DFT results

r2SCAN+rVV10 run on Ca3Cu4Si2 [C2/m] finished: density of electronic states g(E) within roughly 0.4 eV on either side of the Fermi level = 0.419 states/eV per atom
PET-OMat-S (machine-learned potential) run on Pd12AuIn3 [P4/mmm], neutral Pd vacancy (site 3 of 5), 32-atom cell, from the pure elements finished: defect formation energy = 0.99 eV